First-principles data

crystal	space group	system	functional	result
Mg$_5$Zn$_2$O$_7$	R$\bar{3}$m	-	PBEsol	mean electron mass 0.35 m_e
In$_5$ScN$_6$	P31m	on the lattice of In5AlN6	r2SCAN	mean electron mass 0.17 m_e
Ga$_2$AlSbAs$_2$	P3m1	-3% uniaxial strain along [11-20], other dimensions held	PBE	mean distance to the nearest neighbour 2.497 Å; shortest distance from Sb to its first shell of neighbours 2.595 Å; longest distance from Sb to its first shell of neighbours 2.665 Å
SbAl$_3$N$_2$P$_2$	Pm	at 20 GPa	SevenNet-l3i5 (machine-learned potential)	volume 12.4 Å³/atom
CaWO$_3$	Pm$\bar{3}$m	-	PBEsol	density of states within about 0.2 eV of the Fermi level 0.320 states/eV per atom; shear modulus (Hill average) 49.91 GPa; Young's modulus (Hill average) 139.0 GPa; elastic constant C11 435.0 GPa; elastic constant C12 105.5 GPa; elastic constant C44 15.65 GPa
In$_4$Ga$_3$AlN$_8$	Pm	+1.5% shear strain between [001] and [010]	AM05	hole mass (harmonic mean over directions) 0.252 m_e; energy relative to the unstrained cell 0.546 meV/atom; shear stress 0.866 GPa
TaNb$_3$C$_4$	C2/m	at 1.5 GPa	r2SCAN	longest distance from Ta to its first shell of neighbours 2.223 Å; change in volume -0.480 %
LiLaCdP$_2$	Pmmm	-	MACE-MPA-0 (machine-learned potential)	energy of formation -0.74 eV/atom